Simulation summary

Calculations on the F interstitial in carbon (C) [Fd-3m, cubic] (q = +1, defect density 1×10²⁰ cm⁻³, without phonon-carrier scattering) with r2SCAN + T-matrix and Boltzmann transport (remark: this method missed its lab check on dopants that give free carriers; rough, as an atom is too loosely held to be harmonic) yield a phonon thermal conductivity at 200 K of 1660 W/mK, a phonon thermal conductivity at 400 K of 690 W/mK and a phonon thermal conductivity at 600 K of 534 W/mK.
Calculations on diamond cubic silicon [Fd-3m, cubic] with HSE06 (partly with r2SCAN force constants) + Boltzmann transport (3- and 4-phonon and isotope scattering) (remark: only informally compared with measurements) yield a phonon thermal conductivity at 200 K of 314 W/mK, a phonon thermal conductivity at 300 K of 174 W/mK, a phonon thermal conductivity at 400 K of 121 W/mK and a phonon thermal conductivity at 600 K of 73.4 W/mK. Experiment gives it a thermal conductivity of 150 W/(m K) (diamond cubic, 300 K).
With HSE06 (partly with r2SCAN force constants) + T-matrix and Boltzmann transport, we obtain for Co on C's site in 4H-SiC [P63mc] (4H polytype, quasi-cubic (k) C site, charge -1, Co relaxed off the site, like an interstitial beside a vacancy, no free-carrier scattering, 1e20 defects/cm³, averaged over directions) (remark: the same calculation in r2SCAN missed its lab check on dopants that give free carriers; the defect's scattering is probably a little low; from a small supercell, whose images affect the defect strongly) a phonon thermal conductivity at 200 K of 247 W/mK, a phonon thermal conductivity at 400 K of 116 W/mK and a phonon thermal conductivity at 600 K of 81.9 W/mK.
With PBEsol (partly with r2SCAN force constants) + T-matrix and Boltzmann transport, we obtain for a La substitutional on Al in 2H-aluminum nitride (charge state 0, defect concentration 1×10²⁰ cm⁻³, orientational average) (remark: the same calculation in r2SCAN missed its lab check; from a small supercell, whose images affect the defect strongly) a phonon thermal conductivity at 200 K of 122 W/mK, a phonon thermal conductivity at 400 K of 82.8 W/mK and a phonon thermal conductivity at 600 K of 62.4 W/mK.
Calculations on an In substitutional on Ga in β-gallium oxide [C2/m, monoclinic] (octahedral Ga position, charge q = 0, defect density 1e20 cm⁻³, isotropic average) with HSE06 (partly with r2SCAN force constants) + T-matrix and Boltzmann transport (remark: the same calculation in r2SCAN missed its lab check) yield a phonon thermal conductivity at 200 K of 24.1 W/mK, a phonon thermal conductivity at 400 K of 11.0 W/mK and a phonon thermal conductivity at 600 K of 7.27 W/mK.
With PBEsol (partly with r2SCAN force constants) + T-matrix and Boltzmann transport, we obtain for a Ca substitutional on Mg in rock-salt magnesium oxide (charge state 0, 1×10²⁰ defects per cm³) (remark: the same calculation in r2SCAN missed its lab check) a phonon thermal conductivity at 200 K of 74.4 W/mK, a phonon thermal conductivity at 400 K of 35.4 W/mK and a phonon thermal conductivity at 600 K of 22.5 W/mK.